At the TASK level, an N dangling bond (backed by two Si) with added H near the interface of SiO2 on Si3N4 (model 2) (1.6 Å into the amorphous Si3N4 from interface 2) (remark: one site in one model; shallow levels aren't counted; a lower structure may be missing) shows an equilibrium charge state over the entire bandgap of amorphous Si3N4 of 0.00 e.